First-principles data

Task: estimate the r2SCAN result for ZrCoAl (space group P-62m, No. 189).
Answer: maximum on-site magnetic moment 1.01 μB, net magnetization 0.00 T, unsigned degree of spin polarisation at E_F 0.0 % and lowest energy among non-FM spin configurations, referenced to FM -34 meV per magnetic atom

Q: What does r2SCAN give for Pb2ZrTiO6 (space group R3)?
A: The E_f is -2.6 eV/atom.

Q: What does HSE06 give for Sr₄SiAs₄ (space group I-42m, No. 121)?
A: The theoretical smallest direct band-gap energy E_g,dir is 1.43 eV.

Q: What does DD-r2SCANH with spin-orbit coupling give for TlC₂O₂ (space group C2/m, No. 12)?
A: The DD-r2SCANH minimum direct gap minus fundamental gap is 0.08 eV.

Q: What does r2SCAN give for NaTl₃Cl₄ (space group Pm-3m, No. 221) (remark: without LO-TO splitting)?
A: The maximum zone-center phonon frequency (no LO-TO splitting) is 97 cm^-1.

Task: estimate the r2SCAN+rVV10 result for RbClF₂ (space group P4/mmm, No. 123).
Answer: ρ 3.10 g/cm3, ΔE vs. competing phases 10 meV atom⁻¹ and cohesive energy 2.82 eV/atom

Q: What does HSE06 give for Tl6Si2O7 (space group R-3)?
A: The theoretical smallest direct band-gap energy E_g,dir is 3.17 eV.

Q: What does r2SCAN+rVV10 give for Li₃B₂ (space group P6₃/mmc, No. 194)?
A: The average volume per atom is 13 Å^3/atom.

Task: estimate the r2SCAN+rVV10 result for ordered CaGa₀.₅Al₀.₅Si (space group Imm2, No. 44).
Answer: ρ 3.02 g/cm3, ΔE vs. competing phases 28 meV atom⁻¹, cohesive energy 3.95 eV/atom and DOS at the Fermi level 0.35 per eV per atom

Q: What does r2SCAN give for LiCuBeSi (space group F-43m, No. 216)?
A: The total magnetic moment per atom is 0.0 μ_B/atom.

Task: estimate the phonons alone in PBEsol, at 300 K result for LaNiZnSi2 (space group I-4m2).
Answer: 300 K mean free path of conduction electrons 10.8 nm

Task: estimate the r2SCAN+rVV10 result for ordered Ge₀.₅Si₀.₅P (space group P3m1, No. 156).
Answer: total magnetic moment per atom 0.0 μ_B/atom

Q: What does r2SCAN give for AlTi₃N₂ MAX phase?
A: The E_f is -1.5 eV/atom.

Q: What does r2SCAN give for Ga₂Sb(PO₄)₃ (space group C2, No. 5)?
A: The total magnetic moment per atom is 0.0 μ_B/atom.

Task: estimate the r2SCAN, for the best-conducting or the mean polarisation result for Nb₄Mo₁₁ (space group I4/m, No. 87) (remark: above a zero of ε1 at 2.07 eV that is too damped to count).
Answer: energy of the first plasmon for the polarisation of highest conductivity or averaged over polarisations 11.14 eV

Task: estimate the r2SCAN result for Zr₂Be₃Si (space group P-6m2, No. 187).
Answer: total magnetic moment per atom 0.0 μ_B/atom